First-principles data

Q: What does PBE give for Na$_2$PtAs$_2$ (space group Cmcm, #63)?
A: The crystallographic density D$_x$ is 5.660 g/cm3, the avg. NN distance r$_{NN}$ is 2.751 Å, the lattice parameter along the a axis is 5.944 Å, the b lattice parameter is 13.80 Å, the c is 5.593 Å and the average nearest-neighbor distance around Pt (CN = 4) is 2.540 Å.